Simulation summary

At the DFT (PBEsol) level, Nb substituting for V (15-fold site) in V5Si3 (P63/mcm) (1 in 20) shows a substitution energy of -0.47 eV.

According to SevenNet-l3i5+D3(BJ) (machine-learned potential), Zn substituting for B (next to 1 F and 3 O) in BiB2O4F (P32) (1 in 6) has a substitution energy of 4.72 eV.

At the DFT (r2SCAN) level, F-site Se (Se_F) (2-fold site) in a sheet of PtOF2 (1/16 substitution) shows a substitution energy of 2.00 eV.

At the DFT (PBEsol) level, Hf-site Ti (Ti_Hf) in Hf2NbPd9 (P4/mmm, no. 123) (1/4 substitution) shows a substitution energy of 0.75 eV.

At the PET-OMAD-S (machine-learned potential) level, Pt substituting for Ir in Cr3Ir (Pm-3n) (1 in 8) shows a substitution energy of 0.12 eV.

According to r2SCAN+D3(BJ), Ga-site In (In_Ga) (site 1 of 2) in Cu11Ga3 (Pm, no. 6) (1/6 substitution) has a substitution energy of 0.63 eV.

At the PET-MAD-S 1.6 (machine-learned potential) level, Sr-site Sc (Sc_Sr) (13-fold site) in ordered Ba2.5Sr2.5Mg (C2/m, no. 12) (1/15 substitution) shows a substitution energy of 1.28 eV.

At the PET-OMAD-S (machine-learned potential) level, Te-site I (I_Te) (site 1 of 2) in Sc6As2Te3Se (P-1, no. 2) (1/9 substitution) shows a substitution energy of 0.76 eV.

According to PET-OMat-S (machine-learned potential), Cd-site Fe (Fe_Cd) in chalcopyrite cadmium silicon arsenide (1/8 substitution) has a substitution energy of 1.28 eV.

According to r2SCAN-L, Se-site P (P_Se) (3-fold site) in LaRh6Se8 (R-3, no. 148) (1/16 substitution) (remark: doubtful: it includes the strain energy of another functional's geometry) has a substitution energy of 0.10 eV.

According to DFT (r2SCAN), Al-site Ga (Ga_Al) (next to 5 Al, 4 Ni, 4 Ru and 1 Ti) in TiRu2NiAl2 (P4mm, no. 99) (1/8 substitution) has a substitution energy of 0.60 eV.

At the PET-OMat-S (machine-learned potential) level, Mn substituting for Pt in L10 CoPt (P4/mmm) (1 in 16) shows a substitution energy of 0.10 eV.

According to hybrid DFT (HSE06), Ga-site Li (Li_Ga) in niobium gallium carbide MAX phase (P63/mmc, no. 194) (1/8 substitution) has a substitution energy of 1.47 eV.

According to r2SCAN+D3(BJ), S-site As (As_S) (site 4 of 5) in Cd4Hg3S5Se2 (Cm, no. 8) (1/15 substitution) (remark: doubtful: it includes the strain energy of another functional's geometry) has a substitution energy of 1.72 eV.

At the DFT (r2SCAN) level, Sc-site Ca (Ca_Sc) in Sc2CrSbO8 (Cmmm, no. 65) (1/8 substitution) shows a substitution energy of 4.17 eV.

According to hybrid DFT (HSE06), P substituting for O (site 7 of 7) in CsHS2O7 (P-1) (1 in 28) has a substitution energy of 3.66 eV.

At the PET-MAD-S 1.6 (machine-learned potential) level, In-site Ga (Ga_In) in Ca2Zn3In (Cm, no. 8) (1/4 substitution) shows a substitution energy of -0.12 eV.

According to DFT (PBEsol), Ge-site P (P_Ge) (site 3 of 5) in Ge5Si2C (Pm, no. 6) (1/20 substitution) has a substitution energy of 0.65 eV.

According to MACE-MPA-0 (machine-learned potential), Pb-site In (In_Pb) (site 3 of 3) in Pb5CdS6 (C2/m, no. 12) (1/15 substitution) has a substitution energy of 0.19 eV.

According to SevenNet-l3i5 (machine-learned potential), Ta at a substitutional site (Ta_Fe) in hcp iron (P63/mmc, no. 194) (1/36 substitution) (remark: doubtful: it relaxed to a cell whose proportions differ from the given one's by over 8%) has a substitution energy of -0.46 eV.

At the MACE-MPA-0 (machine-learned potential) level, O-site Se (Se_O) in gahnite (zinc aluminate) (1/16 substitution) shows a substitution energy of 6.18 eV.

At the hybrid DFT (HSE06) level, O-site S (S_O) (3-fold site) in magnesium orthovanadate (R-3m, no. 166) (1/32 substitution) shows a substitution energy of 3.63 eV.

According to r2SCAN+D3(BJ)-ATM, In-site Cd (Cd_In) in InGa5P6 (R3, no. 146) (1/4 substitution) (remark: doubtful) has a substitution energy of 1.17 eV.

According to MS1, C-site Si (Si_C) (next to 6 Hf) in Hf2Nb2WC5 (R3m, no. 160) (1/20 substitution) (remark: doubtful: it includes the strain energy of another functional's geometry) has a substitution energy of 4.03 eV.